Calculated properties

RPBE predicts that the Ti adatom on Al-terminated L10 TiAl(111) (most stable bulk-truncated termination) (remark: the same calculation in r2SCAN missed its lab check on pure metals' adatoms; may include the magnetism of the slab's underside; uses lower magnetic states in which it wasn't relaxed; this ideal face wouldn't be stable in equilibrium) has a migration energy along [1-10] of 0.91 eV and a barrier height for migration crosswise to [1-10] of 0.91 eV.
DFT-PBEsol gives Va$_\text{Ti}$-mediated Pt$_\text{Ti}$ diffusion in osbornite (titanium mononitride) (path: the lowest for long-range travel) (remark: not checked against measurements) an activation barrier for hopping of 3.83 eV, a pressure derivative of the migration barrier, dE_m/dP of 6.0 Å^3, a dE_m/dε for in-plane biaxial strain, (001) plane (ε > 0 in tension, min. over orientations) of -298 meV/%, a maximum ∂E$_{m}$/∂ε$_{biax}$ over orientations, (001) plane, tensile strain positive of -120 meV/%, a minimum strain derivative of the migration barrier over orientations, uniaxial stress along [100] (tensile strain positive) of -124 meV/% and a maximum strain derivative of the migration barrier over orientations, uniaxial stress along [100] (tensile strain positive) of 25 meV/%.